Computed values

Within harmonic transition-state theory on optB88-vdW//rev-vdW-DF2, the reaction SiClF3* → SiF3* + Cl* on Ni-terminated δ-Ni2Si(100) (axes b < a < c) (remark: the same calculation in rev-vdW-DF2 missed its lab check on barriers) is found to have a log10 of the forward rate constant in s⁻¹ (200 °C) of 8.3, a log10 of the forward rate constant in s⁻¹ (300 °C) of 9.0, a log10 of the forward rate constant in s⁻¹ (400 °C) of 9.5, a log10 of the backward rate constant in s⁻¹ (300 °C, per site at unit coverages) of 1.6 and a log10 of the reaction probability per collision from the gas (300 °C) of -2.5.

Within harmonic transition-state theory on optB88-vdW//rev-vdW-DF2, the reaction Co(CO)(NO)* → Co(CO)* + NO* on Co/Si-terminated CoSi2(110) (remark: the same calculation in rev-vdW-DF2 missed its lab check on barriers) is found to have a log10 of the forward rate constant in s⁻¹ (200 °C) of 11.4, a log10 of the forward rate constant in s⁻¹ (300 °C) of 11.6, a log10 of the forward rate constant in s⁻¹ (400 °C) of 11.8 and a log10 of the backward rate constant in s⁻¹ (300 °C, per site at unit coverages) of 3.7.

Within harmonic transition-state theory on rev-vdW-DF2, the reaction Al(N(CH3)2)(Cp)* → Al(N(CH3)2)* + (Cp)* on Al-terminated θ-CuAl2(001) (remark: this method missed its lab check on barriers) is found to have a log10 of the forward rate constant in s⁻¹ (200 °C) of 6.5, a log10 of the forward rate constant in s⁻¹ (300 °C) of 7.5, a log10 of the forward rate constant in s⁻¹ (400 °C) of 8.2 and a log10 of the backward rate constant in s⁻¹ (300 °C, per site at unit coverages) of 8.8.

Within harmonic transition-state theory on rev-vdW-DF2, NH3(ad) → NH2(ad) + H(ad) on EtCp/Ir(111) (EtCp precoverage 1.9 × 10¹⁴ cm⁻²) (1.61 nm² cell) (remark: this method missed its lab check on clean surfaces' barriers) is found to have a log10 of the forward rate constant in s⁻¹ (200 °C) of 1.6, a log10 of the forward rate constant in s⁻¹ (300 °C) of 3.5, a log10 of the forward rate constant in s⁻¹ (400 °C) of 4.8 and a log10 of the backward rate constant in s⁻¹ (300 °C, per site at unit coverages) of 6.8.

Within harmonic transition-state theory on r²SCAN+rVV10//rev-vdW-DF2, Mo(PF3)3* → Mo(PF3)2* + PF3* on Si-terminated tetragonal MoSi2(112) (remark: the same calculation in rev-vdW-DF2 missed its lab check on barriers) is found to have a log10 of the forward rate constant in s⁻¹ (200 °C) of 2.5, a log10 of the forward rate constant in s⁻¹ (300 °C) of 4.5, a log10 of the forward rate constant in s⁻¹ (400 °C) of 6.0 and a log10 of the backward rate constant in s⁻¹ (300 °C, per site at unit coverages) of 6.8.

Within harmonic transition-state theory on rev-vdW-DF2, Ti(NH)I2* dissociation to Ti(NH)I* + I* on the TiN(100) surface exposing both N and Ti (remark: this method missed its lab check on barriers; no saddle was found on the path) is found to have a log10 of the forward rate constant in s⁻¹ (200 °C) of 4.0, a log10 of the forward rate constant in s⁻¹ (300 °C) of 5.7, a log10 of the forward rate constant in s⁻¹ (400 °C) of 6.9 and a log10 of the backward rate constant in s⁻¹ (300 °C, per site at unit coverages) of 12.6.

Within harmonic transition-state theory on optB88-vdW//rev-vdW-DF2, CCN(a) → CN(a) + C(a), NiAl(110), Al/Ni termination (remark: the same calculation in rev-vdW-DF2 missed its lab check on barriers) is found to have a log10 of the forward rate constant in s⁻¹ (200 °C) of -1.2, a log10 of the forward rate constant in s⁻¹ (300 °C) of 1.3, a log10 of the forward rate constant in s⁻¹ (400 °C) of 3.1 and a log10 of the backward rate constant in s⁻¹ (300 °C, per site at unit coverages) of 0.8.

the reaction CHCHCHCC* → CHCHCC* + CH* on Cu(111) was studied in harmonic transition-state theory on RPBE//rev-vdW-DF2, where its log10 of the forward rate constant in s⁻¹ (200 °C) equals -6.5, its log10 of the forward rate constant in s⁻¹ (300 °C) equals -3.2, its log10 of the forward rate constant in s⁻¹ (400 °C) equals -0.8 and its log10 of the backward rate constant in s⁻¹ (300 °C, per site at unit coverages) equals 9.8.

Ru(CO)2* → Ru(CO)* + CO* on Ru(10-11) was studied in harmonic transition-state theory on r²SCAN+rVV10//rev-vdW-DF2 (remark: the same calculation in rev-vdW-DF2 missed its lab check on barriers), where its log10 of the forward rate constant in s⁻¹ (200 °C) equals 8.7, its log10 of the forward rate constant in s⁻¹ (300 °C) equals 9.5, its log10 of the forward rate constant in s⁻¹ (400 °C) equals 10.1 and its log10 of the backward rate constant in s⁻¹ (300 °C, per site at unit coverages) equals 9.0.

Within harmonic transition-state theory on r²SCAN+rVV10//rev-vdW-DF2, the surface reaction Al(CH3CH(CH2)CH3)3Cl(ads) + RuCl(CO)3(ads) → Al(CH3CH(CH2)CH3)2Cl(ads) + Ru(CH3CH(CH2)CH3)Cl(CO)3(ads) on RuAl(100) with Al termination (remark: the same calculation in rev-vdW-DF2 missed its lab check on barriers; a much lower path may exist) is found to have a log10 of the forward rate constant in s⁻¹ (200 °C, per site at unit coverages) of -9.0, a log10 of the forward rate constant in s⁻¹ (300 °C, per site at unit coverages) of -5.2, a log10 of the forward rate constant in s⁻¹ (400 °C, per site at unit coverages) of -2.5 and a log10 of the backward rate constant in s⁻¹ (300 °C, per site at unit coverages) of -2.5.

the reaction CH3CHC(O)CHCHCCH* + O* → CH2CHC(O)CHCHCCH* + OH* on the Mo(110) surface was studied in harmonic transition-state theory on RPBE//rev-vdW-DF2, where its log10 of the forward rate constant in s⁻¹ (200 °C, per site at unit coverages) equals -2.7, its log10 of the forward rate constant in s⁻¹ (300 °C, per site at unit coverages) equals -0.1, its log10 of the forward rate constant in s⁻¹ (400 °C, per site at unit coverages) equals 1.8 and its log10 of the backward rate constant in s⁻¹ (300 °C, per site at unit coverages) equals 6.4.

SiClF2_ad → SiClF_ad + F_ad on IrSi (011) (Si-terminated, axes b < a < c) was studied in harmonic transition-state theory on optB88-vdW//rev-vdW-DF2 (remark: the same calculation in rev-vdW-DF2 missed its lab check on barriers), where its log10 of the forward rate constant in s⁻¹ (200 °C) equals 9.4, its log10 of the forward rate constant in s⁻¹ (300 °C) equals 9.9, its log10 of the forward rate constant in s⁻¹ (400 °C) equals 10.3 and its log10 of the backward rate constant in s⁻¹ (300 °C, per site at unit coverages) equals 6.1.

Within harmonic transition-state theory on rev-vdW-DF2, CH3C(O)CHC(CH2)O* dissociation to CH3C(O)CHCCH2* + O* on the Al3Sc(111) surface exposing both Al and Sc (remark: this method missed its lab check on barriers) is found to have a log10 of the forward rate constant in s⁻¹ (200 °C) of 7.8, a log10 of the forward rate constant in s⁻¹ (300 °C) of 8.5, a log10 of the forward rate constant in s⁻¹ (400 °C) of 9.1 and a log10 of the backward rate constant in s⁻¹ (300 °C, per site at unit coverages) of -4.5.

Within harmonic transition-state theory on r²SCAN+rVV10//rev-vdW-DF2, W(OH)* + H* -> W* + H2O* on tungsten(110) (remark: the same calculation in rev-vdW-DF2 missed its lab check on barriers; the saddle is only one stage's, and another may be higher; DFT didn't follow the whole path) is found to have a log10 of the forward rate constant in s⁻¹ (200 °C, per site at unit coverages) of -10.5, a log10 of the forward rate constant in s⁻¹ (300 °C, per site at unit coverages) of -6.2, a log10 of the forward rate constant in s⁻¹ (400 °C, per site at unit coverages) of -3.2 and a log10 of the backward rate constant in s⁻¹ (300 °C, per site at unit coverages) of 9.1.

the reaction TaBr* + H* → Ta* + HBr* on N-terminated ε-TaN(10-11) was studied in harmonic transition-state theory on optB88-vdW//rev-vdW-DF2 (remark: the same calculation in rev-vdW-DF2 missed its lab check on barriers; a much lower path may exist; no saddle, and the path may rise further), where its log10 of the forward rate constant in s⁻¹ (200 °C, per site at unit coverages) equals -28.7, its log10 of the forward rate constant in s⁻¹ (300 °C, per site at unit coverages) equals -21.1, its log10 of the forward rate constant in s⁻¹ (400 °C, per site at unit coverages) equals -15.8 and its log10 of the backward rate constant in s⁻¹ (300 °C, per site at unit coverages) equals 5.8.

CH3C(CH3)O* dissociation into CH3CCH3* and O* on the Si-terminated C49-TiSi2(021) surface (a < c < b) was studied in harmonic transition-state theory on r²SCAN+rVV10//rev-vdW-DF2 (remark: the same calculation in rev-vdW-DF2 missed its lab check on barriers; the surface itself rearranges), where its log10 of the forward rate constant in s⁻¹ (200 °C) equals 8.6, its log10 of the forward rate constant in s⁻¹ (300 °C) equals 9.5 and its log10 of the forward rate constant in s⁻¹ (400 °C) equals 10.1.

the reaction B2* → 2 B* on Al/Rh-terminated RhAl(110) was studied in harmonic transition-state theory on r²SCAN+rVV10//rev-vdW-DF2 (remark: the same calculation in rev-vdW-DF2 missed its lab check on barriers; the barrier may be too low, as DFT didn't follow the whole path), where its log10 of the forward rate constant in s⁻¹ (200 °C) equals 4.8, its log10 of the forward rate constant in s⁻¹ (300 °C) equals 6.2, its log10 of the forward rate constant in s⁻¹ (400 °C) equals 7.2 and its log10 of the backward rate constant in s⁻¹ (300 °C, per site at unit coverages) equals 0.7.

the reaction Mo(NH)* → Mo* + NH* on Mo/N-terminated β-Mo2N(001) was studied in harmonic transition-state theory on optB88-vdW//rev-vdW-DF2 (remark: the same calculation in rev-vdW-DF2 missed its lab check on barriers; the program warned about an electronic state; the saddle has no imaginary mode on a rigid slab; the barrier may be too low, as DFT didn't follow the whole path), where its log10 of the forward rate constant in s⁻¹ (200 °C) equals 2.6, its log10 of the forward rate constant in s⁻¹ (300 °C) equals 4.2 and its log10 of the forward rate constant in s⁻¹ (400 °C) equals 5.4.

Within harmonic transition-state theory on rev-vdW-DF2, CNC(CH2)NC* → CH2CNC* + CN* on Co(0001) (remark: this method missed its lab check on barriers) is found to have a log10 of the forward rate constant in s⁻¹ (200 °C) of 0.7, a log10 of the forward rate constant in s⁻¹ (300 °C) of 2.7, a log10 of the forward rate constant in s⁻¹ (400 °C) of 4.1 and a log10 of the backward rate constant in s⁻¹ (300 °C, per site at unit coverages) of 4.7.

CH2N(ads) → CH2(ads) + N(ads) on the Ni(111) surface was studied in harmonic transition-state theory on optB88-vdW//rev-vdW-DF2 (remark: the same calculation in rev-vdW-DF2 missed its lab check on barriers), where its log10 of the forward rate constant in s⁻¹ (200 °C) equals -2.1, its log10 of the forward rate constant in s⁻¹ (300 °C) equals 0.5, its log10 of the forward rate constant in s⁻¹ (400 °C) equals 2.4 and its log10 of the backward rate constant in s⁻¹ (300 °C, per site at unit coverages) equals 3.1.

Within harmonic transition-state theory on r²SCAN+rVV10//rev-vdW-DF2, H* + W(CH3)2* → CH4* + W(CH3)* on Si-terminated tetragonal WSi2(112) (remark: the same calculation in rev-vdW-DF2 missed its lab check on barriers; a much lower path may exist) is found to have a log10 of the forward rate constant in s⁻¹ (200 °C, per site at unit coverages) of -1.8, a log10 of the forward rate constant in s⁻¹ (300 °C, per site at unit coverages) of 1.0, a log10 of the forward rate constant in s⁻¹ (400 °C, per site at unit coverages) of 2.9 and a log10 of the backward rate constant in s⁻¹ (300 °C, per site at unit coverages) of 1.8.

Within harmonic transition-state theory on RPBE//rev-vdW-DF2, the reaction Ru(acac)(CO)* → Ru(acac)* + CO* on Ru/Si-terminated CsCl-type RuSi(110) (acac: acetylacetonate) is found to have a log10 of the forward rate constant in s⁻¹ (200 °C) of 9.2, a log10 of the forward rate constant in s⁻¹ (300 °C) of 10.1, a log10 of the forward rate constant in s⁻¹ (400 °C) of 10.6 and a log10 of the backward rate constant in s⁻¹ (300 °C, per site at unit coverages) of 5.9.

the reaction Rh(CH2CHCH2)3* + O* → Rh(CH2CHCH2)2(CH2CHCH)* + OH* on the Rh(211) surface was studied in harmonic transition-state theory on r²SCAN+rVV10//rev-vdW-DF2 (remark: the same calculation in rev-vdW-DF2 missed its lab check on barriers; the slab's lower magnetic state isn't used), where its log10 of the forward rate constant in s⁻¹ (200 °C, per site at unit coverages) equals -1.6, its log10 of the forward rate constant in s⁻¹ (300 °C, per site at unit coverages) equals 0.8, its log10 of the forward rate constant in s⁻¹ (400 °C, per site at unit coverages) equals 2.6 and its log10 of the backward rate constant in s⁻¹ (300 °C, per site at unit coverages) equals -5.9.

Within harmonic transition-state theory on RPBE//rev-vdW-DF2, the reaction Ti(CH3)2Cp2* → Ti(CH3)2(Cp)* + (Cp)* on Al-terminated Al3Ti(110) (remark: it probably has a faster way to split; only an estimate, as no saddle converged; the reactant is unbound in this method, so this means little) is found to have a log10 of the forward rate constant in s⁻¹ (200 °C) of -5.8, a log10 of the forward rate constant in s⁻¹ (300 °C) of -2.2 and a log10 of the forward rate constant in s⁻¹ (400 °C) of 0.4.